{"formula": "Si(100)-(2×1):H with one H bonded to each Si of every dimer", "case": "band of the antisymmetric Ru-C stretch of CH bonded to two C and Ru (mixed with the skeletal bend at CH bonded to two C and Ru; one mode per cell) at the reacting site after the step Si-H* + RuCp2 → Si-Ru(C5H5)* + CpH, 1.2 nm² cell", "xc": "PBEsol", "remark": "the product may have lower forms", "ν̃_harm [cm⁻¹]": 392}